gaseous HfEt2 by ωB97M(2)//PBE0-D3(BJ) => energy of the triplet relative to the singlet 49.8 kJ/mol
gaseous CoCp(CO)(N2) by ωB97M(2)//PBE0-D3(BJ) (remark: a ground state's spin is unsure) => energy of the triplet relative to the singlet 172.0 kJ/mol